Computed values

We ran r²SCAN on HSE06 geometries on Sc on Zr's site next to interstitial H in monoclinic ZrO2 (P21/c) (charge -1, spin 1/2, about C1 symmetry, nucleus: O with 4 Zr at 2.16 to 2.28 Å, 3.98 Å from the atom with the most spin) (remark: this charge is never the stable one; in a test radical the isotropic part was over 25% off the all-electron value) and found that its ¹⁷O Fermi contact term is -2.60 MHz and its anisotropic part b of the ¹⁷O hyperfine interaction (A∥ = a$_{iso}$ + 2b) is -2.69 MHz.
When a vacancy on the aluminum sublattice adjacent to a carbon atom occupying an aluminum lattice site in alpha-Al$_{2}$O$_{3}$ (charge +2, spin 2, about C1 symmetry, nucleus: O with 4 Al at 1.87 to 2.00 Å, 9.22 Å from the atom with the most spin) is calculated with r²SCAN on HSE06 geometries (remark: the ground state is unsure; in a test radical the isotropic part was over 25% off the all-electron value), the ¹⁷O Fermi contact term is -8.38 MHz and the anisotropic part b of the ¹⁷O hyperfine interaction (A∥ = a$_{iso}$ + 2b) is -6.47 MHz.
We ran DD-PBE0 on HSE06 geometries on a silicon atom occupying a hafnium lattice site adjacent to a scandium atom occupying a hafnium lattice site in monoclinic HfO$_{2}$ (No. 14) (charge -2, spin 1/2, about C1 symmetry, nucleus: O with 1 Si at 1.66 Å, 1 Hf at 2.07 Å and 1 Sc at 2.19 Å, 1.66 Å from the atom with the most spin) and found that its ¹⁷O Fermi contact term is -50.1 MHz, its anisotropic part b of the ¹⁷O hyperfine interaction (A∥ = a$_{iso}$ + 2b) is -9.38 MHz, its nuclear quadrupole coupling constant of ¹⁷O is -3.11 MHz and its site spin magnetisation (Voronoi-cell integration) is 0.056 electrons.